Ti2Rh3Sn in P-3m1
functional: r²SCAN
average Ti Bader charge: 1.51 e
average Rh Bader charge: -1.10 e
average Sn Bader charge: 0.29 e

Pd7S4 in P21212
functional: r²SCAN
average Pd Bader charge: 0.23 e
average S Bader charge: -0.40 e

Mg2Rh in Cmcm, #63
functional: r²SCAN
average Mg Bader charge: 1.50 e
average Rh Bader charge: -3.00 e

HfTi4Ta3N8 in R-3m, #166
functional: r²SCAN
average Hf Bader charge: 2.08 e
average Ti Bader charge: 1.79 e
average Ta Bader charge: 1.99 e
average N Bader charge: -1.90 e

ZrNiPdZn in F-43m, #216
functional: r²SCAN
average Zr Bader charge: 1.66 e
average Ni Bader charge: -0.67 e
average Pd Bader charge: -1.07 e
average Zn Bader charge: 0.08 e

Hf2NiSi2 in P4/mbm, #127
functional: r²SCAN
average Hf Bader charge: 1.43 e
average Ni Bader charge: -0.71 e
average Si Bader charge: -1.08 e

V4O3F9 in P1, #1
functional: r2SCAN+U
average V Bader charge: 2.28 e
average O Bader charge: -0.89 e
average F Bader charge: -0.71 e

SrInP in Pnma, #62
functional: r2SCAN+rVV10
average Sr Bader charge: 1.44 e
average In Bader charge: 0.11 e
average P Bader charge: -1.55 e

Cs2SeBr4 in I4/mmm, #139
functional: r2SCAN+rVV10
average Cs Bader charge: 0.85 e
average Se Bader charge: 0.36 e
average Br Bader charge: -0.52 e

ScNiIrGa in I-4m2, #119
functional: r²SCAN
average Sc Bader charge: 1.56 e
average Ni Bader charge: -0.34 e
average Ir Bader charge: -1.52 e
average Ga Bader charge: 0.30 e

PdRhTe in P21/m, #11
functional: r²SCAN
average Pd Bader charge: -0.12 e
average Rh Bader charge: -0.19 e
average Te Bader charge: 0.31 e

La3AgSn in C2/m, #12
functional: r²SCAN
average La Bader charge: 0.96 e
average Ag Bader charge: -1.25 e
average Sn Bader charge: -1.63 e

La(SH)2Br in P21/m, #11
functional: r²SCAN
average La Bader charge: 2.01 e
average H Bader charge: -0.03 e
average S Bader charge: -0.62 e
average Br Bader charge: -0.71 e

In5Te in Cm, #8
functional: r²SCAN
average In Bader charge: 0.14 e
average Te Bader charge: -0.72 e

Mn2F7 in P-1
functional: r2SCAN+U+rVV10
average Mn Bader charge: 2.13 e
average F Bader charge: -0.61 e

K2MoBr4F2 in Fmmm
functional: r2SCAN+U+rVV10
average K Bader charge: 0.86 e
average Mo Bader charge: 2.09 e
average Br Bader charge: -0.60 e
average F Bader charge: -0.70 e

Sr5Si6 in Cmmm, #65
functional: r²SCAN
average Sr Bader charge: 1.29 e
average Si Bader charge: -1.07 e

BaAu2ZnSn in I-4m2, #119
functional: r²SCAN
average Ba Bader charge: 1.34 e
average Au Bader charge: -1.00 e
average Zn Bader charge: 0.31 e
average Sn Bader charge: 0.33 e

La12MgSi5 in Immm, #71
functional: r²SCAN
average La Bader charge: 0.79 e
average Mg Bader charge: -1.21 e
average Si Bader charge: -1.66 e

TlBrF in Pm, #6
functional: r2SCAN+rVV10
average Tl Bader charge: 1.16 e
average Br Bader charge: -0.43 e
average F Bader charge: -0.73 e

NaCdScF6 in P42nm
functional: r²SCAN
average Na Bader charge: 0.91 e
average Cd Bader charge: 1.53 e
average Sc Bader charge: 2.26 e
average F Bader charge: -0.78 e

ZnVO(PO4) in C2/c
functional: r2SCAN+U
average Zn Bader charge: 1.37 e
average V Bader charge: 2.03 e
average P Bader charge: 3.87 e
average O Bader charge: -1.45 e

TlBiCdTe3 in P21/m, #11
functional: r2SCAN+rVV10
average Tl Bader charge: 0.49 e
average Bi Bader charge: 0.81 e
average Cd Bader charge: 0.53 e
average Te Bader charge: -0.61 e

LaAlSi in P-6m2, #187
functional: r²SCAN
average La Bader charge: 1.34 e
average Al Bader charge: 1.05 e
average Si Bader charge: -2.39 e